Calculated properties

clean Ru(0001), band of the C-H stretch of CH3 bonded to N (the higher in wavenumber of 2 such; 2 modes per cell) at the reacting site before the step NMe2* → MeN=CH2* + H* (earlier: NMe2 is adsorbed alone), 1.0 nm² supercell; GGA-PBEsol (remark: not checked against measurements); out-of-plane IR intensity per cell: 37 km/mol